Formula  Symmetry  experiment  Method  Result
thorium oxide difluoride (ThOF2)  P-3c1  ThOF2 (phase not stated): density 9.1 g/cm³  r2SCAN+rVV10  crystal density 9.23 g/cm3; energy relative to competing phases -31 meV/atom; cohesion energy 7.15 eV per atom
Zr2O3Te  Pcca  -  r2SCAN+rVV10  crystal density 6.43 g/cm3; cohesion energy 6.92 eV per atom
CdK2Te2  Ibam  -  r2SCAN+rVV10  crystal density 3.96 g/cm3; energy relative to competing phases -25 meV/atom; cohesion energy 2.66 eV per atom
ZrY6CaCON6  P4/mmm  -  r2SCAN+rVV10  crystal density 5.65 g/cm3; cohesion energy 6.63 eV per atom; D(EF) 0.027 per eV per atom
BaLuYSn2Se  Pmmn  -  DFT-LDA  crystal density 7.21 g/cm3; energy relative to competing phases 54 meV/atom; D(EF) 0.40 per eV per atom
V2BiYO8  I-4m2  -  r2SCAN meta-GGA  crystal density 5.29 g/cm3; energy relative to competing phases 5 meV/atom; cohesion energy 5.91 eV per atom
3R-niobium(IV) sulfide  -  density 4.4 g/cm³ (rhombohedral, 298 K)  vdW-DF3-opt2  crystal density 4.55 g/cm3; energy relative to competing phases 10 meV/atom; D(EF) 0.94 per eV per atom
AlAgTa  P2/m  -  r2SCAN meta-GGA  crystal density 10.41 g/cm3; energy relative to competing phases 97 meV/atom; cohesion energy 4.93 eV per atom; D(EF) 0.45 per eV per atom
sodalite-type zinc monoselenide  -  ZnSe (F-43m): density 5.27 g/cm³ (300 K), cohesive energy 2.58 eV per atom (printed per chemical bond, four bonds per atom pair)  r2SCAN+rVV10  crystal density 4.27 g/cm3; energy relative to competing phases 179 meV/atom; cohesion energy 2.84 eV per atom
VNa3Se4  P-421c  -  r2SCAN+rVV10  crystal density 3.73 g/cm3; energy relative to competing phases -9 meV/atom; cohesion energy 3.47 eV per atom
o-MgB12C2  -  -  r2SCAN+rVV10  crystal density 2.73 g/cm3; energy relative to competing phases -40 meV/atom; cohesion energy 6.39 eV per atom
NbHfO3N  P21  -  r2SCAN meta-GGA  crystal density 8.23 g/cm3; energy relative to competing phases 54 meV/atom; cohesion energy 7.19 eV per atom
Al2PtNi  Fm-3m  -  r2SCAN+rVV10  crystal density 9.78 g/cm3; energy relative to competing phases 41 meV/atom; cohesion energy 5.47 eV per atom; D(EF) 0.37 per eV per atom
Ba4NaO4  I4/m  -  r2SCAN meta-GGA  crystal density 4.95 g/cm3; energy relative to competing phases 116 meV/atom; cohesion energy 4.62 eV per atom
Pb2CuNb3O10  I41/amd  -  r2SCAN meta-GGA  crystal density 6.96 g/cm3; cohesion energy 5.85 eV per atom
La2NaSbO6  P21/c  -  r2SCAN meta-GGA  crystal density 6.21 g/cm3; energy relative to competing phases -17 meV/atom; cohesion energy 5.67 eV per atom